Simulation summary

GGA-PBEsol run on Sc4Te4Se [C2/m], (1 1 0) face, 15.1 Å film finished: density of states within about 0.2 eV of the Fermi level = 0.508 states/eV per atom
HSE06+D3(BJ) run on tantalum ditelluride (TaTe2) [R3m] finished: density of states within about 0.2 eV of the Fermi level = 0.729 states/eV per atom, mean Fermi velocity = 3.223 10⁵ m/s
mTASK run on Sc-Au-Ag compound ScAuAg [P4/nmm], (1 0 0) face, 8.8 Å film finished: density of states within about 0.2 eV of the Fermi level = 0.446 states/eV per atom
optPBE-vdW run on Rh-Sn compound Rh8Sn [I4/mmm], (1 1 0) face, 11.5 Å film finished: density of states within about 0.2 eV of the Fermi level = 1.571 states/eV per atom
GGA-PBEsol run on Y3PTe2, slab model of the (10-10) surface, about 11 Å thick (on the ordered crystal's own axes), with S for the outermost Te finished: density of states within about 0.2 eV of the Fermi level = 0.602 states/eV per atom
rMS-RPBEl run on NaZr2AsTe2 [R-3m], (11-20) face, 7.9 Å film finished: density of states within about 0.2 eV of the Fermi level = 0.428 states/eV per atom
r2SCAN meta-GGA run on Mg-Ni-Cu compound Mg4NiCu2 [R-3m], (0001) face, 7.0 Å film finished: density of states within about 0.2 eV of the Fermi level = 0.579 states/eV per atom
GGA-PBEsol run on Ti2Si (titanium silicide) [I4/mcm], (1 0 0) face, 6.1 Å film finished: density of states within about 0.2 eV of the Fermi level = 0.997 states/eV per atom
N12 run on Ta2NbWC4 (tantalum niobium tungsten carbide) [R3m] finished: density of states within about 0.2 eV of the Fermi level = 0.350 states/eV per atom
r2SCAN meta-GGA run on Ti-Fe-Pt compound TiFePt2 [I4/mmm] finished: density of states within about 0.2 eV of the Fermi level = 0.509 states/eV per atom, mean Fermi velocity = 4.697 10⁵ m/s, spin polarisation near the Fermi level = -21.05 %, largest spin moment on one atom = 3.048 μB
GGA-PBEsol run on barium vanadium sulfide (BaVS3) [C2221], (1 1 0) face, 17.2 Å film finished: density of states within about 0.2 eV of the Fermi level = 0.618 states/eV per atom, spin polarisation near the Fermi level = 71.65 %, largest spin moment on one atom = 0.637 μB
GGA-PBEsol run on SrAg5Se4 (strontium silver selenide) [Immm] finished: density of states within about 0.2 eV of the Fermi level = 0.438 states/eV per atom, shear modulus (Hill average) = 13.85 GPa, Young's modulus (Hill average) = 38.64 GPa, Poisson's ratio (Hill average) = 0.395, longitudinal speed of sound in a polycrystal = 3.427 km/s, transverse speed of sound in a polycrystal = 1.427 km/s